First-principles data

Task: estimate the HSE06 ΔSCF on r²SCAN+rVV10 geometries result for an F atom (bonded to C, and to Hf of the surface) of intact adsorbed CF4 on HfO2(001) (monoclinic, fluorinated, bridging F: 7.6 nm⁻²) (θ = 0.95 nm⁻²) (remark: not checked against measurements; one of several forms of this termination; the surface is metastable, as it has a lower form).
Answer: EB(F 1s) − EB(F 1s, F bonded to C in CF4 gas) -0.51 eV

Q: What does r²SCAN ΔSCF give for a pair made of a vacant fluorine site and sodium replacing calcium in cubic calcium fluoride (charge 0, atom: F with 1 Na at 2.28 Å and 3 Ca at 2.30 Å, 2.3 Å from the defect) (remark: such values missed their lab check, which had only other elements)?
A: The F 1s XPS chemical shift relative to the defect-free host is -0.40 eV, the initial-state F 1s binding-energy shift with respect to the pristine crystal is -0.47 eV and the final-state contribution to the F 1s core-level shift relative to the perfect crystal is 0.07 eV.

Q: What does r²SCAN ΔSCF on r²SCAN+rVV10 geometries give for an F atom (bonded to Si; one of 2 alike) of intact adsorbed SiF4 on bare GaN (10-10) substrate (θ = 1.01 nm⁻²) (remark: not checked against measurements; partly dissociated, with a bond stretched by over 18%)?
A: The EB(F 1s) − EB(F 1s, F bonded to Si in SiF4 gas) is -3.08 eV, the initial-state contribution to the F 1s core-level shift relative to F bonded to Si in gas-phase SiF4 is -1.31 eV and the screening contribution to the F 1s binding energy shift with respect to F bound to Si in gaseous SiF4 is -1.77 eV.

Q: What does HSE06 ΔSCF on r²SCAN+rVV10 geometries give for an F atom (bonded to Br; accepting 2 H bonds from O; one of 3 alike) of intact adsorbed BrF3 on surface-hydroxylated (0001) α-Al2O3 (areal density of bridging OH = 15.3 nm⁻²) (θ = 0.73 nm⁻²) (remark: not checked against measurements; less sure, as electrons probably drifted into a level that the hole pulls down)?
A: The F 1s binding energy shift with respect to the mean F bonded to Br in the free BrF3 molecule (3 atoms) is -3.39 eV.

Q: What does r²SCAN ΔSCF on r²SCAN+rVV10 geometries give for an F atom (bonded to Si; one of 2 alike) of intact adsorbed SiF2 on Si(100)-2×1 surface saturated with H–Si–Si–OH dimers, all oriented the same way within a row (θ = 0.85 nm⁻²) (remark: not checked against measurements; the surface is metastable, as it has a lower form; at best metastable, as a reacted form is lower)?
A: The EB(F 1s) − EB(F 1s, F bonded to Si in SiF2 gas) is -3.37 eV, the initial-state contribution to the F 1s core-level shift relative to F bonded to Si in gas-phase SiF2 is -1.26 eV and the screening contribution to the F 1s binding energy shift with respect to F bound to Si in gaseous SiF2 is -2.11 eV.

Q: What does PBEsol ΔSCF on r²SCAN+rVV10 geometries give for an F atom (bonded to C, and to La of the surface) of intact adsorbed hexafluoroacetylacetone (enol) on bare hexagonal La2O3(0001) surface (θ = 0.83 nm⁻²) (remark: not checked against measurements; a little less sure, as it converged slowly)?
A: The core-level F 1s binding-energy shift relative to F bonded to C in gaseous Hhfac, a mean over 3 such atoms is -1.80 eV.

Q: What does PBEsol ΔSCF on r²SCAN+rVV10 geometries give for an F atom (bonded to Zr of the surface) of intact adsorbed ClF3 on hydroxylated (-111) face of monoclinic-phase ZrO2 bearing 4.5 bridging OH groups per square nanometer (θ = 0.75 nm⁻²) (remark: not checked against measurements; at best metastable, as a reacted form is lower)?
A: The shift in fluorine 1s binding energy from that of fluorine bonded to chlorine at a distance of 1.71 Å in ClF3 vapour is -3.58 eV.

Q: What does HSE06 ΔSCF on r²SCAN+rVV10 geometries give for an F atom (in F4Mo; bonded to Mo, and to Ti of the surface) of reacted MoF6 (split into F4MoO (with O from the slab, on O and Ti) and 2 × F (on Ti)) on bare rutile TiO2(110) (coverage 0.87 per nm²) (remark: not checked against measurements; other products may be lower)?
A: The EB(F 1s) − EB(F 1s, F bonded to Mo in MoF6 gas) is -2.75 eV.

Q: What does HSE06 ΔSCF on r²SCAN+rVV10 geometries give for an F atom (in F6Mo; bonded to Mo, and to Ga of the surface; accepting an H bond from O; one of 2 alike) of reacted MoF6 (split into F5MoO (with O from the slab, on Ga) and F (on Ga)) on hydroxylated β-Ga2O3(010), with 5.8 terminal OH and 5.8 bridging OH per nm² (coverage 0.73 per nm²) (remark: not checked against measurements; other products may be lower)?
A: The EB(F 1s) − EB(F 1s, F bonded to Mo in MoF6 gas) is -3.52 eV.

Task: estimate the HSE06 ΔSCF on r²SCAN geometries result for Al on Si's site next to F on O's site in HfSiO4 (I41/amd) (charge 0, atom: F with 1 Al at 1.76 Å and 2 Hf at 2.18 to 2.43 Å, part of the defect) (remark: such values missed their lab check, which had only other elements).
Answer: F 1s core-level shift with respect to F_O in the +1 charge state -1.17 eV